Calculated properties

## rhombohedral cadmium cyanamide (R-3m)
r2SCAN+rVV10 results
magnetic moment: 0.00 Bohr magnetons per atom

## monoclinic Th4OsBi3 (P2/c)
r2SCAN+rVV10 results
magnetic moment: 0.00 Bohr magnetons per atom

## rhombohedral La2SeF4 (R-3m)
DFT-r2SCAN results
modulus of rigidity: 44 GPa
Young's modulus (Y): 116 GPa

## trigonal FeCo6Al5 (P-3m1)
DFT-r2SCAN results
modulus of rigidity: 110 GPa
Young's modulus (Y): 275 GPa

## tetragonal Ba2TaNb4O9 (P4/mmm)
DFT-r2SCAN results
bandwidth of hyperbolic dispersion: 0.51 eV
C*: 18
L*: 65
a*: -6
b* (yellowness/blueness): 17
smallest principal value of ħω_p: 0.85 eV

## FeB-type titanium monosilicide (Pnma)
DFT-r2SCAN results
theoretical density: 4.28 g/cc
E_hull (compound itself excluded from the hull): -45 meV atom⁻¹
cohesion energy: 5.47 eV atom⁻¹
density of states at the Fermi level: 0.24 per eV per atom
experimental value: density = 4.32 g/cm³ (X-ray)

## cation-ordered rock-salt lithium orthoniobate
DFT-r2SCAN results
electronic dielectric permittivity εel (r2SCAN meta-GGA): 3.70

## monoclinic Ag5Ga(13-1) (C2/m)
DFT-r2SCAN results
E_surf: 0.87 J/m²

## Th2Hg (I4/mcm), (312) surface
r2SCAN+rVV10 results
work function Φ: 3.52 eV

## triclinic BGGS (P1)
an optimally tuned hybrid (PBE-based) results
tuned percentage of short-range HF exchange: 29.8 %
WF spread Ω for the orbital used to tune the hybrid: 2.37 Å²

## In2TeS4 (I4/m)
r2SCAN+rVV10 results
heat of formation: -0.50 eV atom⁻¹

## hexagonal ZrFe3Ge2 (P63/mmc)
DFT-r2SCAN results
bulk modulus B: 134 GPa